{"compound": "BaMgGe", "space_group": "P213, cubic", "method": "r²SCAN", "zz component of the Ba electric-field-gradient tensor in its principal axis system [×10²¹ V/m²]": 5.48, "EFG asymmetry parameter η at the Ba site": 0.00, "absolute value of eQV_zz/h at the barium nucleus [MHz]": 31.3, "position of the highest-frequency peak in the barium NQR spectrum [MHz]": 15.6, "zz component of the Mg electric-field-gradient tensor in its principal axis system [×10²¹ V/m²]": 3.31, "EFG asymmetry parameter η at the Mg site": 0.00}